DFT results

Compound  Space group  System  Theory  Remark  Result
Sc2GeSe4  C2/m  -  Boltzmann equation in r2SCAN+rVV10  -  mean phonon Γ/ω (r2SCAN+vdW, 300 K) 8.1 %
AlTa2O6  P21/c  -  r²SCAN  -  average volume per atom 11 Å^3/atom
Ba3ZnGa  Amm2  -  rev-vdW-DF2  -  average volume per atom 39 Å^3/atom
Sc6SbSe5  C2/m  -  GGA-PBEsol  -  ΔEf -1.6 eV atom⁻¹
olivine-type SnMg2Se4  -  gap: HSE06, wavelength: 532, thickness: 500  r2SCAN with independent particles and HSE06's gap, at long wavelengths  -  long-wavelength refractive index (IPA) 2.50; IPA birefringence Δn(0) in the static limit 0.187
AgBC4N4  P-43m  -  r2SCAN+rVV10  -  ΔEf 0.3 eV atom⁻¹
LuCuO2  R-3m  -  r2SCANh  without LO-TO splitting  highest Γ-point phonon frequency 697 cm^-1
AlZnPS  R3m  -  HSEsol  -  magnetic moment 0.0 μB/atom
MgRhP  P-62m  -  r²SCAN  -  ΔEf -0.8 eV atom⁻¹
NbZr5C6  C2/m  -  r2SCAN with the coupling to phonons  -  linear specific heat coefficient at the r2SCAN level 6.97 mJ/(mol K²)
SrCu3Sn4O12  Im-3  -  HSE  -  highest zone-centre vibrational wavenumber from HSE06, excluding the LO shift 694 cm^-1; dS/dΩ of the strongest Raman line with ω > 50 cm⁻¹ (HSE06) 24.5 10⁻⁹ per cm and steradian; HSE06 Raman efficiency summed over all non-longitudinal modes above 50 cm⁻¹ 83.9 10⁻⁹ per cm and steradian; fraction of the total integrated Raman intensity in the strongest peak (HSE06) 29 %
Na3SbS3  P2_13  -  r2SCAN+rVV10  -  ΔEf -1.0 eV atom⁻¹